Calculated properties

Compound & Symmetry & System & Method & Remark & Result \\
\hline
BaMgAg(100) surface & I4/mmm & 4.7 Å slab & HSE & - & computed band gap 0.00 eV \\
MgPb2S2Se & P3m1 & - & GGA-PBEsol & - & lowest ω_opt(Γ) (< 0 if imaginary) 48.85 cm^-1 \\
Y2ScRh3 & P4/mmm & Cd substituting for Sc, 1 in 4 & LDA & doubtful: it includes the strain energy of another functional's geometry & ΔE_sub 1.38 eV \\
BiSb3SeTe5 & - & Mg substituting for Sb (site 2 of 3) in a sheet, 1 in 6 & revTPSS & doubtful & E_vac − EF 5.26 eV \\